Sc2ZnGa intermetallic [P4/mmm], Li dopant on a Ga site, substitution level 1/8; PET-OMat-S (machine-learned potential); substitution energy: 1.3 eV
C1 N5 Nb5 W1 [Cm]; HSE06 hybrid DFT; density of electronic states g(E) within roughly 0.4 eV on either side of the Fermi level: 0.157 states/eV per atom